DFT results

[r2SCAN+rVV10] S₂SnTe₂Zr, 2D sheet (remark: doubtful: it includes the strain energy of another functional's geometry): mixing energy relative to isostructural ZrSnTe₄ and ZrSnS₄ sheets = 53.09 meV/atom
[DFT (LDA)] SSnTe₃Zr, 2D sheet (remark: doubtful: the cell and its end members may not have kept one structure): mixing energy relative to isostructural ZrSnTe₄ and ZrSnS₄ sheets = -38.81 meV/atom